{"formula": "hexagonal CoNiPt2", "sg": "P-6m2, #187", "xc": "hybrid DFT (HSE06)", "near-Fermi-level density of states (DOS, window half-width ≈ 0.2 eV) [states/eV per atom]": 0.553, "spin polarisation of the electronic states near the Fermi level [%]": -44.80, "maximum local spin moment [Bohr magnetons]": 2.396}
{"formula": "trigonal AgAl2LaPt2", "sg": "P-3m1, #164", "case": "on the lattice of MgLaPt2Al2", "xc": "DFT (PBEsol)", "near-Fermi-level density of states (DOS, window half-width ≈ 0.2 eV) [states/eV per atom]": 0.535}
{"formula": "cubic NbNi2", "sg": "Fd-3m, #227", "xc": "WC", "near-Fermi-level density of states (DOS, window half-width ≈ 0.2 eV) [states/eV per atom]": 1.700}
{"formula": "MgCd3Se3Te", "sg": "Pmm2", "case": "-0.5% biaxial strain in the (001) plane", "xc": "SOGGA", "near-Fermi-level density of states (DOS, window half-width ≈ 0.2 eV) [states/eV per atom]": 0.194, "total energy per atom referenced to zero strain [meV/atom]": 0.500, "average in-plane normal stress (+ tensile, − compressive) [GPa]": -0.583}